Simulation summary

(100) Li4Cu2SbP surface [Pmn21]
functional: r2SCAN
IP: 3.82 eV

(100) Se8S surface [C2]
functional: r2SCAN+rVV10
IP: 5.35 eV

LiGaSi2O6 [C2/c], (110) surface
functional: r2SCAN
IP: 7.99 eV

(010) YMoN3 surface [C2/c]
functional: r2SCAN
IP: 5.84 eV

(010) Cu2InGaSe4 surface [Pmn21]
functional: r2SCAN
IP: 4.92 eV

(0001) Be3Rh2I12 surface [P622]
functional: r2SCAN
IP: 6.15 eV

(110) LaAl2N3 surface [Cmc21]
functional: r2SCAN
IP: 3.35 eV

BeAl2O4 [Pnma], (121) surface
functional: r2SCAN
IP: 7.18 eV

(21-30) hexagonal diamond elemental silicon surface [P63/mmc]
functional: r2SCAN
IP: 5.14 eV
measured: Si (Fd-3m): ionisation energy 5.1 eV (photoemission threshold)

Na2GeO3 (sodium metagermanate) [Cmc21], (100) surface
functional: r2SCAN
IP: 5.06 eV

(11-20) Al3BC3 surface [P-3c1]
functional: r2SCAN
IP: 4.68 eV

TiGe2O6 [Pnnm], (310) surface
functional: r2SCAN
IP: 8.07 eV

Ba3GaN3 [P63/m], (0001) surface
functional: r2SCAN
IP: 2.84 eV

(100) Cu3TaSe2S2 surface [F-43m]
functional: r2SCAN
IP: 4.78 eV

(10-10) ordered In0.75Ga0.25N surface [P63mc]
functional: r2SCAN+rVV10
IP: 5.42 eV

Ti3N4 (trititanium tetranitride) [C2/m], (201) surface
functional: r2SCAN
IP: 5.73 eV